First-principles data

the gas-phase dissociative electron attachment e⁻ + Ba(OH)2 → Ba(OH)⁻ + OH
functional: CCSD(T)//ωB97X-D3(BJ)
remark: not checked against measurements
thermodynamic threshold energy at 0 K: 3.77 eV

the gas-phase ion-pair formation e⁻ + AlH(nPr) → Al(nPr)⁺ + H⁻ + e⁻
functional: ωB97M-V//ωB97X-D3(BJ)
remark: not checked against measurements
thermodynamic threshold energy at 0 K: 8.43 eV

gas-phase dissociative electron attachment e⁻ + nBuOH → CH3CH2CH2CH2O⁻ + H, parent molecule: 1-butanol
functional: PBE0-D3(BJ)//ωB97X-D3(BJ)
remark: not checked against measurements
thermodynamic threshold energy at 0 K: 2.61 eV

the gas-phase ion-pair formation e⁻ + BMe2(iPr) → BMe2⁺ + iPr⁻ + e⁻
functional: ωB97M-V//ωB97X-D3(BJ)
remark: not checked against measurements
thermodynamic threshold energy at 0 K: 10.29 eV

the gas-phase dissociative electron attachment e⁻ + InMeCl2 → InCl2⁻ + CH3
functional: ωB97M-V//ωB97X-D3(BJ)
remark: not checked against measurements
thermodynamic threshold energy at 0 K: -0.60 eV

ionizing collision of an electron with a free Si2H4 molecule producing Si2H3 + H⁺ + 2e, parent molecule: disilene
functional: PBE0-D3(BJ)//ωB97X-D3(BJ)
remark: not checked against measurements
thermodynamic threshold energy at 0 K: 16.87 eV

gas-phase dissociative electron attachment e⁻ + SeH(tBu) → Se(tBu)⁻ + H
functional: r2SCAN-D4//ωB97X-D3(BJ)
remark: not checked against measurements
thermodynamic threshold energy at 0 K: 1.32 eV

gas-phase dissociative ionization e⁻ + GeH2(iPr) → GeH2 + iPr⁺ + 2 e⁻
functional: PBE0-D3(BJ)//ωB97X-D3(BJ)
remark: not checked against measurements
thermodynamic threshold energy at 0 K: 9.26 eV

gas-phase ion-pair formation e⁻ + Ir(C5Me5)(C2H4)2 → Ir(C2H4)2⁻ + C5Me5⁺ + e⁻
functional: ωB97M-V//ωB97X-D3(BJ)
remark: not checked against measurements
thermodynamic threshold energy at 0 K: 10.05 eV

gas-phase dissociative ionization e⁻ + SnCl4(NMe3) → SnCl4⁺ + NMe3 + 2 e⁻
functional: r2SCAN-D4//ωB97X-D3(BJ)
remark: not checked against measurements
thermodynamic threshold energy at 0 K: 11.80 eV

gas-phase ion-pair formation e⁻ + GeCl(NMe2)2 → Ge(NMe2)2⁺ + Cl⁻ + e⁻
functional: PBE0-D3(BJ)//ωB97X-D3(BJ)
remark: not checked against measurements
thermodynamic threshold energy at 0 K: 6.03 eV

gas-phase dissociative electron attachment e⁻ + GaH2(NHMe) → GaH(NHMe) + H⁻
functional: ωB97M-V//ωB97X-D3(BJ)
remark: not checked against measurements
thermodynamic threshold energy at 0 K: 2.72 eV